Relaxed structures from a DFT study of these cases:
- an O vacancy with added H near the interface of amorphous HfO2 on amorphous Al2O3
- an O vacancy near the interface of amorphous HfO2 on amorphous Al2O3

They can include metastable forms and reference structures, such as a clean host or a free molecule. Learned potentials proposed many of the starting structures, and made any amorphous part.

A periodic cell (Al52HHf40O157, charge +3), relaxed in r2SCAN:
250
Lattice="11 0 0 0 11 0 0 0 23.3476" pbc="T T T"
O 0.758 4.525 0.143
Al 3.317 7.163 0.061
Hf 0.045 6.564 0.21
Hf 1.195 9.498 0.358
Hf 4.706 2.297 0.464
O 9.68 3.099 0.505
O 2.428 0.162 0.57
O 3.756 5.459 0.569
O 7.078 7.296 0.633
Hf 8.187 1.852 0.826
O 10.006 8.214 1.126
Hf 8.055 8.964 1.106
Hf 4.508 9.994 1.055
O 1.69 7.594 1.24
O 4.399 7.818 1.399
O 7.469 5 1.531
O 8.544 10.979 1.52
O 0.966 1.93 1.668
Hf 5.36 5.833 1.868
O 4.415 1.136 2.042
O 5.072 3.758 1.967
O 10.219 5.677 2.014
O 6.275 9.796 1.97
Hf 0.082 3.766 2.111
O 0.839 9.817 2.365
Hf 2.318 0.712 2.745
O 7.084 1.781 2.662
O 3.402 9.912 2.728
O 1.667 4.372 3.029
Hf 2.87 7.963 3.139
Hf 10.674 8.212 3.096
Hf 8.431 5.244 3.239
O 8.445 8.995 3.189
O 3.921 6.272 3.413
Hf 7.376 10.899 3.415
O 9.526 3.463 3.459
O 6.629 6.449 3.508
Hf 5.234 2.608 3.652
O 1.169 7.065 3.792
O 3.392 1.853 4.098
O 9.399 6.882 4.189
O 7.079 4.007 4.334
O 8.979 0.596 4.444
O 1.203 0.824 4.419
O 4.47 4.208 4.611
Hf 2.541 5.098 4.603
Hf 7.53 7.898 4.761
O 10.752 9.082 4.924
Hf 8.372 2.536 4.977
O 6.411 1.559 5.112
O 3.099 8.418 5.06
O 6.784 9.829 5.182
Hf 10.714 0.02 5.409
O 1.8 3.444 5.563
Hf 5.685 5.556 5.567
O 5.678 7.597 5.732
O 7.679 6.057 5.845
O 4.141 0.142 5.869
Hf 2.539 1.52 6.026
Hf 10.532 7.1 6.044
O 10.008 4.954 6.087
O 10.235 2.044 6.213
O 1.315 5.965 6.163
Hf 4.482 9.174 6.188
O 8.709 8.379 6.318
O 3.822 5.644 6.662
O 4.134 2.718 6.777
O 1.306 10.933 6.799
O 8.071 3.146 6.869
Hf 0.594 4.026 7.038
Hf 5.501 1.19 7.079
Hf 7.756 9.856 7.238
O 9.753 10.636 7.303
Hf 8.365 5.054 7.419
O 0.84 8.181 7.352
O 7.554 0.837 7.535
O 6.175 4.893 7.487
O 5.749 10.066 7.71
Hf 2.432 6.889 7.774
O 1.547 2.31 7.865
O 9.728 6.671 7.874
Hf 9.298 1.744 8
O 3.639 8.585 7.966
Hf 4.444 4.161 8.214
O 3.75 0.637 8.326
Hf 0.493 9.921 8.319
O 1.749 5.006 8.428
O 10.061 3.68 8.522
O 5.618 2.495 8.745
O 8.215 9.124 9.088
O 10.602 0.772 9.438
O 4.048 5.94 9.352
Hf 2.394 1.548 9.524
O 8.251 5.552 9.532
Hf 4.334 10.029 9.507
Hf 9.226 7.496 9.645
O 1.949 10.274 9.679
O 8.211 2.452 9.851
O 3.156 3.41 9.91
O 1.834 7.117 9.852
O 10.81 8.643 9.921
H 6.617 4.81 10.031
O 6.186 0.082 10.101
O 5.819 8.59 10.186
Hf 9.301 4.059 10.441
Hf 2.151 5.172 10.438
Hf 6.352 2.02 10.497
O 6.004 4.281 10.586
O 3.922 0.72 10.838
O 0.156 5.005 10.945
Hf 4.676 7.08 10.882
Hf 7.361 9.707 10.973
O 3.514 8.77 11.065
Hf 1.454 8.665 11.253
Hf 10.523 0.852 11.414
O 8.312 7.872 11.387
O 1.529 1.405 11.501
O 8.313 0.53 11.726
O 10.282 2.831 11.887
O 3.248 6.062 11.966
O 8.284 4.59 12.149
O 0.064 10.047 12.098
O 6.133 6.431 12.152
Al 2.959 0.672 12.285
Al 6.503 4.604 12.313
O 6.091 2.627 12.503
Al 0.132 4.268 12.586
O 1.06 7.344 12.867
Al 7.37 7.51 12.943
O 6.794 9.258 12.886
O 2.238 10.264 13.138
O 1.721 4.043 13.19
Al 8.36 1.234 13.393
O 4.216 0.697 13.548
Al 2.727 6.565 13.616
O 10.007 0.627 13.704
O 10.276 5.33 13.706
O 8.849 7.383 13.897
Al 0.518 10.502 13.866
Al 5.579 1.717 13.972
Al 8.586 4.533 14.034
Al 10.615 7.182 14.021
O 3.57 8.146 13.993
O 6.762 4.651 14.076
O 8.857 2.759 14.192
O 6.964 0.595 14.288
Al 3.638 9.98 14.292
O 4.341 5.743 14.485
Al 6.778 9.778 14.596
O 6.593 7.493 14.749
O 0.186 9.037 14.816
O 0.98 1.071 14.918
Al 1.623 4.179 14.929
Al 10.396 2.015 14.978
Al 4.838 7.436 15.013
O 1.9 5.959 15.133
Al 5.434 4.582 15.206
O 5.167 9.624 15.281
O 5.286 2.764 15.398
O 0.005 3.651 15.514
O 8.196 9.359 15.614
Al 8.233 7.388 15.667
O 8.566 5.213 15.784
O 3.109 10.79 15.778
Al 2.31 1.329 16.04
O 2.61 3.168 15.952
O 10.172 7.069 15.988
O 9.592 1.196 16.323
Al 10.329 5.134 16.445
Al 0.179 8.471 16.49
Al 9.077 10.491 16.591
O 4.265 7.311 16.678
O 5.899 4.975 16.897
Al 2.389 6.335 16.883
Al 4.387 10.305 16.996
Al 5.589 2.355 17.178
O 1.684 7.959 17.227
Al 7.689 4.802 17.331
O 7.299 2.938 17.356
O 0.8 5.524 17.355
O 7.466 7.158 17.369
O 5.409 0.676 17.487
O 10.428 9.781 17.471
Al 8.582 1.8 17.63
O 2.574 1.553 17.739
Al 5.682 7.583 17.732
O 8.005 0.125 17.806
Al 2.653 3.375 17.807
O 3.253 5.168 17.929
O 5.551 9.29 17.939
O 9.638 4.423 17.961
O 3.026 10.1 18.221
O 4.495 3.161 18.39
Al 4.972 4.978 18.487
Al 2.176 8.708 18.739
Al 6.718 10.364 18.721
O 1.227 3.537 18.921
Al 0.241 5.036 19.03
O 7.655 5.194 19.088
O 9.21 2.129 19.195
O 5.403 6.615 19.152
Al 10.724 10.422 19.201
Al 2.742 0.529 19.268
Al 8.008 7.055 19.263
O 0.896 0.663 19.512
O 9.724 7.025 19.473
O 7.567 8.924 19.476
Al 8.847 3.921 19.629
O 0.685 9.032 19.63
O 1.131 6.291 19.969
O 3.079 7.945 19.995
O 6.696 0.484 20.17
Al 1.026 2.322 20.192
O 2.787 2.022 20.28
O 5.359 4.466 20.275
Al 3.995 3.246 20.45
Al 0.018 7.607 20.442
O 9.477 10.797 20.368
O 10.322 4.292 20.549
Al 8.291 1.316 20.556
O 3.793 10.665 20.589
Al 2.697 6.335 20.816
O 7.863 3.091 20.887
Al 5.751 6.135 20.985
O 7.299 7.03 21.029
O 2.983 4.555 21.154
Al 7.26 8.775 21.211
Al 4.002 8.902 21.203
Al 5.293 0.327 21.33
O 5.071 2.282 21.493
O 5.675 9.403 21.587
Al 6.408 3.514 21.686
O 4.344 6.982 21.745
O 0.494 2.425 21.897
Al 9.578 10.636 22.122
O 0.102 8.137 22.159
O 8.53 1.035 22.325
Al 10.388 3.883 22.344
O 6.387 5.131 22.407
O 8.399 9.346 22.45
O 1.951 6.378 22.46
O 9.441 5.566 22.713
O 3.13 8.966 22.842
Al 2.516 4.571 22.929
O 0.108 10.973 22.893
O 5.202 0.392 23.108
Al 1.347 1.547 23.277
O 6.646 2.742 23.334
O 2.833 2.802 23.256
Al 7.765 5.804 23.284

A periodic cell (Al52HHf40O157, charge +1), relaxed in r2SCAN:
250
Lattice="11 0 0 0 11 0 0 0 23.3476" pbc="T T T"
Al 3.304 7.175 0.015
O 0.754 4.532 0.156
Hf 0.05 6.569 0.234
Hf 1.187 9.509 0.348
Hf 4.689 2.326 0.451
O 9.671 3.098 0.518
O 3.752 5.466 0.531
O 2.415 0.177 0.555
O 7.122 7.277 0.636
Hf 8.166 1.867 0.82
Hf 4.513 10.004 0.964
Hf 8.072 8.958 1.093
O 1.747 7.609 1.165
O 10.067 8.255 1.152
O 4.419 7.842 1.326
O 8.594 0.004 1.496
O 7.479 4.979 1.564
O 0.983 1.946 1.687
Hf 5.35 5.843 1.849
O 6.316 9.845 1.791
O 4.394 1.194 2.03
O 5.063 3.79 1.974
O 10.197 5.673 2.025
Hf 0.072 3.78 2.147
O 0.908 9.828 2.381
O 7.055 1.785 2.645
O 3.462 9.956 2.664
Hf 2.342 0.728 2.76
O 1.645 4.394 3.063
Hf 2.883 8.02 3.055
Hf 10.665 8.29 3.151
O 8.435 9.028 3.174
Hf 8.423 5.265 3.291
O 3.898 6.302 3.33
Hf 7.383 10.901 3.357
O 9.535 3.488 3.526
O 6.61 6.464 3.493
Hf 5.261 2.653 3.669
O 1.191 7.143 3.695
O 3.448 1.851 4.151
O 9.387 6.945 4.21
O 7.088 4.007 4.358
O 8.938 0.579 4.504
O 1.237 0.864 4.452
O 4.481 4.243 4.634
Hf 2.569 5.202 4.599
Hf 7.425 7.937 4.732
O 6.339 9.764 4.718
O 3.149 8.547 4.957
O 10.746 9.151 4.966
Hf 8.363 2.538 5.059
O 6.412 1.61 5.183
Hf 10.733 0.103 5.47
O 1.876 3.539 5.599
Hf 5.67 5.56 5.683
O 5.691 7.59 5.815
O 7.686 6.101 5.86
O 1.247 6.071 6.049
Hf 4.6 9.294 5.988
O 4.143 0.279 6.065
Hf 2.591 1.647 6.081
Hf 10.429 7.2 6.114
O 10.255 2.099 6.204
O 9.983 5.09 6.173
O 8.552 8.601 6.238
O 3.757 5.89 6.473
O 1.384 0.058 6.855
O 8.068 3.194 6.934
O 4.265 2.811 7.045
Hf 0.59 4.147 7.005
Hf 5.62 1.244 7.172
O 0.839 8.242 7.313
O 9.866 10.628 7.381
O 7.687 0.816 7.507
Hf 8.363 5.127 7.522
O 6.204 5.001 7.58
Hf 2.463 6.979 7.615
Hf 7.898 9.828 7.604
O 5.857 10.093 7.661
O 3.677 8.677 7.813
O 1.544 2.45 7.927
O 9.562 6.924 7.917
Hf 9.376 1.796 8.082
O 1.522 5.306 8.404
Hf 0.593 9.963 8.363
O 10.056 3.776 8.472
O 3.912 0.728 8.625
Hf 4.807 4.016 8.671
O 5.956 2.367 8.925
O 10.856 0.794 9.393
O 4.116 5.905 9.392
O 8.421 9.291 9.405
Hf 4.312 9.865 9.38
Hf 2.345 1.573 9.569
H 0.676 3.523 9.613
O 8.371 5.524 9.613
O 2.118 10.348 9.728
O 3.087 3.535 9.775
O 2.127 7.341 9.854
Hf 9.432 7.356 9.918
O 10.968 8.716 9.944
O 8.654 2.209 9.986
O 5.851 8.434 9.988
Hf 2.227 5.378 10.332
O 5.876 10.919 10.379
O 0.627 3.952 10.488
Hf 9.361 3.996 10.562
O 5.597 3.969 10.827
Hf 5.721 1.867 10.885
Hf 4.658 7.131 10.915
Hf 7.259 9.617 11.087
O 3.815 1.481 11.216
O 3.655 8.911 11.183
Hf 10.17 0.803 11.315
Hf 1.522 8.892 11.335
O 1.336 1.528 11.478
O 8.372 7.883 11.523
O 8.219 0.304 11.792
O 3.25 6.035 12.017
O 10.174 2.688 12.06
O 8.169 4.39 12.111
O 6.179 6.471 12.079
O 0.002 10.147 12.118
Al 0.871 3.18 12.176
Al 6.44 4.703 12.155
Al 10.675 6.306 12.565
Al 2.788 1.245 12.682
O 6.487 2.123 12.747
O 1.118 7.461 12.788
O 0.685 4.824 12.914
Al 7.504 7.33 13.021
O 6.822 9.101 13.012
O 2.146 10.514 13.187
O 2.233 2.93 13.322
Al 8.121 1.349 13.374
O 4.267 0.679 13.643
O 9.039 6.319 13.563
Al 2.71 6.668 13.627
O 9.83 0.753 13.684
O 6.55 4.588 13.934
Al 0.358 10.699 13.895
Al 8.348 4.565 14.035
O 3.529 8.238 13.997
Al 5.628 1.576 14.233
O 8.642 2.826 14.314
Al 3.583 10.06 14.261
O 4.35 5.891 14.498
O 7.019 0.489 14.556
Al 1.532 4.121 14.638
Al 6.825 9.72 14.685
O 6.743 7.327 14.766
O 0.868 1.233 14.887
Al 10.231 2.141 14.924
O 1.917 5.866 15.044
Al 4.878 7.558 15.03
Al 5.339 4.631 15.188
O 10.835 9.654 15.214
O 10.832 3.869 15.261
O 5.167 9.523 15.304
O 5.193 2.811 15.438
O 8.228 9.197 15.626
O 8.415 5.217 15.818
O 3.074 10.847 15.774
Al 8.197 7.325 15.917
Al 2.199 1.378 16.035
O 2.392 3.233 15.967
O 9.969 7.096 16.218
O 9.656 1.239 16.334
Al 10.246 5.212 16.423
Al 9.317 10.437 16.368
Al 0.05 8.469 16.506
O 4.286 7.368 16.69
Al 2.276 6.279 16.797
O 5.846 4.921 16.909
Al 4.335 10.322 17.011
O 1.618 7.937 17.149
Al 5.506 2.403 17.201
O 0.732 5.508 17.335
O 5.315 0.727 17.377
O 7.245 2.87 17.379
Al 7.633 4.682 17.353
O 7.348 7.193 17.502
O 8.015 0.002 17.615
Al 8.52 1.68 17.579
O 10.343 9.709 17.637
O 2.497 1.583 17.739
Al 2.532 3.42 17.771
Al 5.6 7.638 17.823
O 9.594 4.395 17.933
O 3.195 5.194 17.882
O 5.512 9.352 18.033
O 2.945 10.097 18.196
O 4.403 3.186 18.43
Al 4.897 5.001 18.473
Al 2.114 8.677 18.684
Al 6.846 10.295 18.695
O 1.172 3.562 18.947
Al 0.165 5.062 19.019
O 7.628 5.155 19.089
Al 2.684 0.534 19.248
O 9.136 2.079 19.151
O 5.311 6.606 19.19
Al 10.691 10.399 19.24
Al 8.004 7.011 19.284
O 0.853 0.661 19.54
O 9.723 6.921 19.511
O 7.63 8.901 19.515
Al 8.827 3.868 19.601
O 0.684 9.016 19.681
O 1.121 6.283 19.945
O 3.064 7.945 19.942
O 6.704 0.463 20.106
Al 0.996 2.328 20.202
O 2.748 2.01 20.297
O 5.359 4.46 20.276
Al 3.976 3.23 20.392
O 9.454 10.808 20.404
Al 8.268 1.306 20.548
O 10.281 4.258 20.547
Al 0.008 7.582 20.455
O 3.787 10.67 20.534
Al 2.69 6.335 20.774
O 7.853 3.076 20.888
Al 5.721 6.121 20.991
O 7.263 7.015 21.02
O 2.983 4.556 21.118
Al 3.978 8.919 21.144
Al 7.243 8.759 21.225
Al 5.28 0.346 21.267
O 5.071 2.273 21.426
O 5.657 9.409 21.578
Al 6.386 3.518 21.653
O 4.32 6.994 21.724
O 0.475 2.431 21.915
Al 9.546 10.654 22.148
O 0.072 8.114 22.169
O 8.475 1.034 22.329
Al 10.375 3.889 22.353
O 6.379 5.128 22.42
O 1.934 6.367 22.42
O 8.393 9.334 22.448
O 9.442 5.562 22.723
O 3.106 8.99 22.781
Al 2.504 4.584 22.894
O 0.08 10.979 22.91
O 5.155 0.435 23.049
O 2.82 2.821 23.235
Al 1.343 1.567 23.289
O 6.62 2.754 23.314
Al 7.772 5.762 23.315

A periodic cell (Al52HHf40O157, charge +1), relaxed in r2SCAN:
250
Lattice="11 0 0 0 11 0 0 0 23.3476" pbc="T T T"
Al 3.307 7.179 0.022
O 0.754 4.535 0.158
Hf 0.053 6.574 0.235
Hf 4.696 2.323 0.446
Hf 1.19 9.515 0.358
O 9.672 3.102 0.519
O 3.754 5.473 0.542
O 2.42 0.184 0.556
O 7.118 7.281 0.636
Hf 8.175 1.862 0.815
Hf 4.52 10.008 0.968
Hf 8.082 8.956 1.097
O 1.744 7.615 1.181
O 10.073 8.258 1.16
O 4.423 7.846 1.332
O 8.592 10.996 1.489
O 7.486 5 1.588
O 0.984 1.952 1.687
Hf 5.364 5.845 1.846
O 6.318 9.837 1.81
O 4.417 1.188 2.026
O 5.074 3.786 1.961
O 10.207 5.689 2.04
Hf 0.076 3.79 2.145
O 0.909 9.838 2.389
O 7.089 1.79 2.654
O 3.465 9.961 2.665
Hf 2.348 0.736 2.758
O 1.654 4.406 3.049
Hf 2.913 8.023 3.064
Hf 10.693 8.273 3.153
O 8.447 9.028 3.18
Hf 8.43 5.277 3.327
O 3.927 6.309 3.343
Hf 7.379 10.895 3.357
O 9.537 3.494 3.524
O 6.608 6.487 3.503
Hf 5.272 2.657 3.66
O 1.228 7.136 3.716
O 3.458 1.854 4.141
O 9.426 6.962 4.221
O 7.071 3.986 4.334
O 1.24 0.876 4.441
O 8.955 0.551 4.49
O 4.476 4.247 4.61
Hf 2.563 5.211 4.594
Hf 7.469 7.945 4.745
O 6.386 9.765 4.765
Hf 8.37 2.506 5.012
O 3.204 8.542 4.963
O 10.774 9.134 4.982
O 6.423 1.581 5.162
Hf 10.751 0.097 5.462
O 1.871 3.56 5.588
Hf 5.681 5.571 5.619
O 7.732 6.039 5.752
O 5.747 7.593 5.862
Hf 4.63 9.297 6.02
O 4.15 0.275 6.08
Hf 2.602 1.662 6.074
O 10.037 5.102 6.138
O 1.3 6.09 6.079
Hf 10.491 7.204 6.14
O 10.264 2.088 6.18
O 8.585 8.549 6.294
O 3.798 5.861 6.496
O 1.411 0.042 6.824
O 8.083 3.179 6.878
O 4.291 2.823 6.976
Hf 0.622 4.159 7.043
Hf 5.63 1.253 7.166
Hf 8.384 5.096 7.422
O 0.872 8.225 7.364
O 9.893 10.633 7.392
O 7.713 0.835 7.505
O 6.253 5.025 7.525
Hf 7.911 9.849 7.593
Hf 2.542 6.972 7.667
O 5.869 10.13 7.689
O 3.681 8.717 7.836
O 1.563 2.448 7.852
O 9.591 6.843 7.97
Hf 9.406 1.808 8.061
Hf 0.66 9.988 8.35
O 1.497 5.355 8.424
O 9.995 3.859 8.452
Hf 4.805 4.05 8.569
O 3.871 0.808 8.665
O 5.965 2.404 8.888
O 4.106 5.925 9.298
O 10.957 0.824 9.373
O 8.424 9.318 9.395
Hf 4.281 9.942 9.411
Hf 2.221 1.655 9.604
O 8.23 5.51 9.588
O 3.147 3.533 9.709
O 2.128 10.373 9.748
O 2.227 7.339 9.948
Hf 9.516 7.456 9.908
O 8.796 2.182 9.983
H 7.372 5.585 10.024
O 5.8 8.456 10.004
O 0.01 8.738 9.951
Hf 2.178 5.265 10.319
O 5.853 10.967 10.407
O 0.696 3.897 10.577
Hf 9.551 3.964 10.568
Hf 5.596 1.923 10.845
O 5.632 4.025 10.759
Hf 4.529 7.15 10.873
Hf 7.225 9.623 11.071
O 3.72 1.525 11.244
O 3.656 8.984 11.237
Hf 10.181 0.806 11.301
Hf 1.55 8.913 11.396
O 8.332 7.853 11.459
O 1.275 1.495 11.563
O 8.227 0.29 11.775
O 8.196 4.428 12.035
O 3.221 5.96 12.018
O 6.139 6.46 12.006
O 10.139 2.678 12.094
Al 6.444 4.693 12.141
O 10.973 10.123 12.122
Al 0.84 3.213 12.223
Al 10.663 6.313 12.602
Al 2.729 1.25 12.724
O 6.441 2.135 12.686
O 1.115 7.45 12.802
Al 7.46 7.318 12.978
O 6.826 9.092 12.992
O 0.564 4.816 13.058
O 2.119 10.475 13.194
Al 8.109 1.353 13.328
O 2.212 2.96 13.347
O 9.006 6.348 13.553
Al 2.717 6.624 13.63
O 4.223 0.682 13.652
O 9.811 0.744 13.683
O 6.564 4.594 13.907
Al 0.327 10.686 13.893
Al 8.361 4.573 14.002
O 3.518 8.215 13.989
Al 5.604 1.58 14.193
O 8.627 2.829 14.281
Al 3.566 10.042 14.261
O 6.995 0.494 14.503
O 4.351 5.88 14.486
Al 1.493 4.118 14.678
O 6.722 7.316 14.742
Al 6.814 9.725 14.662
O 0.861 1.22 14.877
Al 10.208 2.129 14.921
Al 4.871 7.551 15.021
O 1.925 5.855 15.067
Al 5.351 4.629 15.168
O 10.813 9.645 15.218
O 10.812 3.826 15.338
O 5.157 9.52 15.285
O 5.198 2.816 15.409
O 8.207 9.193 15.612
O 8.409 5.212 15.804
O 3.049 10.824 15.777
Al 8.187 7.313 15.886
Al 2.182 1.365 16.042
O 2.382 3.219 15.983
O 9.96 7.09 16.211
O 9.636 1.222 16.326
Al 10.234 5.204 16.437
Al 9.304 10.421 16.362
Al 0.042 8.459 16.509
O 4.283 7.362 16.685
Al 2.27 6.276 16.81
O 5.838 4.913 16.898
Al 4.326 10.321 17.004
Al 5.498 2.408 17.178
O 1.613 7.936 17.155
O 5.295 0.734 17.347
Al 7.625 4.68 17.343
O 7.239 2.866 17.368
O 0.72 5.515 17.35
O 7.346 7.184 17.486
Al 8.506 1.669 17.573
O 10.331 9.702 17.639
O 8.001 10.991 17.612
O 2.485 1.571 17.748
Al 2.527 3.411 17.78
Al 5.599 7.636 17.814
O 9.58 4.398 17.942
O 3.187 5.192 17.899
O 5.51 9.352 18.023
O 2.948 10.091 18.205
O 4.402 3.182 18.427
Al 4.896 4.999 18.47
Al 2.11 8.674 18.688
Al 6.847 10.279 18.698
O 1.164 3.559 18.955
Al 0.154 5.062 19.029
O 9.126 2.072 19.144
O 7.61 5.148 19.082
O 5.313 6.606 19.186
Al 10.687 10.394 19.237
Al 2.682 0.528 19.254
Al 7.997 7 19.276
O 9.717 6.91 19.511
O 7.626 8.886 19.514
O 0.85 0.653 19.552
Al 8.815 3.862 19.596
O 0.677 9.01 19.681
O 3.058 7.941 19.949
O 1.112 6.276 19.963
O 6.7 0.454 20.102
Al 0.995 2.322 20.205
O 2.748 2.009 20.299
O 5.354 4.46 20.282
Al 3.974 3.23 20.395
O 9.448 10.799 20.401
Al 8.264 1.3 20.543
Al -0.001 7.579 20.457
O 3.784 10.667 20.543
O 10.265 4.254 20.551
Al 2.685 6.332 20.78
O 7.842 3.067 20.881
Al 5.72 6.119 20.993
O 7.265 7.005 21.021
O 2.982 4.555 21.128
Al 3.978 8.914 21.148
Al 7.244 8.747 21.227
Al 5.282 0.339 21.267
O 5.069 2.272 21.434
O 5.659 9.402 21.575
Al 6.385 3.519 21.655
O 4.321 6.994 21.728
O 0.477 2.434 21.918
Al 9.549 10.648 22.145
O 0.069 8.113 22.172
O 8.481 1.032 22.324
Al 10.374 3.891 22.353
O 6.379 5.126 22.43
O 1.938 6.372 22.431
O 8.395 9.329 22.45
O 9.444 5.565 22.732
O 3.109 8.991 22.79
Al 2.508 4.587 22.904
O 0.081 10.977 22.91
O 5.171 0.429 23.049
O 2.824 2.824 23.243
Al 1.347 1.573 23.291
O 6.629 2.753 23.316
Al 7.774 5.762 23.325
